the study of adsorption in HSE06+D4 (starting from r²SCAN's structures) gives the (131) surface of SrCa3Cd2O6 (C2/m) (remark: at this coverage) an adsorption energy of H by HSE06+D4 of 0.19 eV.